Calculated properties

BI3 in P6_3/m, external pressure of 6 GPa by r2SCAN => orientationally averaged effective hole mass (harmonic average) 0.577 mₑ
CdNa2S3SeSi in Cmm2 by SOGGA11-X => calculated bandgap 5.17 eV
intermetallic V3NbRu2 in P4/mmm, using the V3NbFe2 cell parameters by LDA => DOS within ~0.2 eV of E_F 0.965 states/eV per atom
ThSi2-type YSi2 in I41/amd, +3.6% biaxial strain in the (001) plane, other dimensions held by r2SCAN => calculated bandgap 0.00 eV [experiment: unstrained YSi2 (phase not stated): band gap 0 eV (metallic, no gap)]
intermetallic FeCoPd4Cu10 in C2/m, using the FeCoPd4Ni10 cell parameters by HSE12s => calculated bandgap 0.00 eV
HfTi2Cr2N5 in R3m, R3m order with 10% unlike pairs by HSEsol (remark: not the ground state) => calculated bandgap 0.00 eV
PbZn4Te5 (lead zinc telluride) in R-3m by PET-OMAD-S (machine-learned potential) => average volume per atom 24.5 Å^3/atom
intermetallic V3Zn in Pm-3m, spins antiparallel between neighbouring (111) planes by optB88-vdW (remark: doubtful) => net magnetic moment μ 0.00 Bohr magnetons per atom
LaLiCdAs2 (lanthanum lithium cadmium arsenide) in P3m1, biaxially strained by +0.75% in the (0001) plane by HSE06 => (0001) out-of-plane strain -0.500 %
PdPtB (palladium platinum boride) in Fdd2 by vdW-DF-cx (remark: doubtful: it includes the strain energy of another functional's geometry) => ΔE_f -0.28 eV atom⁻¹
NbP (niobium phosphide) in I4_1md by r2SCAN+rVV10 => average volume per atom 15.9 Å^3/atom
C3H3BrN2O3 in P21/m by LDA => electron band mass 3.57 mₑ
Ag2CdSiSTe3 in Cm by PBEsol => electron band mass 0.08 mₑ
intermetallic Sr2Pt4Ga3Al in P-4m2, uniaxial [001] strain of -1% by r2SCAN => DOS within ~0.2 eV of E_F 0.514 states/eV per atom, E_strain 0.505 meV/atom, uniaxial tensile stress (negative in compression) -0.305 GPa
intermetallic CrFe3 in P6_3/mmc by PBEsol+DMFT => calculated bandgap 0.00 eV
Ti5Co2 in C2/c by HSEsol => calculated bandgap 0.00 eV
intermetallic FePtCuNi2 in Cm, ordered R3m structure with 20% unlike-atom pairs by r2SCAN (remark: doubtful: it includes the strain energy of another functional's geometry) => energy measured from that of the Pm ordering with an unlike-pair fraction of 47% 13.34 meV/atom
Sc2CuGaO5 (scandium copper gallium oxide) in P3m1 by MS2 (remark: doubtful: it includes the strain energy of another functional's geometry) => ΔE_f -2.38 eV atom⁻¹
Al4BGaP6 in P3m1 by PET-OMAD-S (machine-learned potential) => average volume per atom 18.9 Å^3/atom
Re3Se2Te4 in P-6m2 by HISS => largest local magnetic moment (spin contribution) 1.079 μ_B
S6Se2Ta3V in P3m1 by r2SCAN => DOS within ~0.4 eV of E_F 0.408 states/eV per atom, largest local magnetic moment (spin contribution) 1.038 μ_B
As2GeZn in Pmm2 by r2SCAN => calculated bandgap 0.00 eV [experiment: As2GeZn (I-42d): band gap 1.15 eV]
GeSe3Tl2 in P-1, +1.5% biaxial strain parallel to (001), zero out-of-plane strain by PET-MAD-S 1.6 (machine-learned potential) => E_strain 1.648 meV/atom, average of the two in-plane principal stresses (tension taken as positive) 0.537 GPa
C12H16NiO2S8 in P-1, at 4 GPa by r2SCAN+D3(BJ) => min. optical phonon freq. at Γ (imag. as negative) 65.20 cm-1